Within r2SCAN meta-GGA, Ra3P6O6N8 (P-3) is found to have a m*_DOS (electrons) of 0.47 m₀, a 300 K effective density of conduction-band states NC of 8.2e+18 per cm³, an energy difference between the first and second conduction bands of 0.47 eV, an effective mass of a hole (m*h) of 1.4 m₀, a mh* (DOS) of 3.2 m₀ and an effective density of states for holes at T = 300 K of 1.4e+20 per cm³.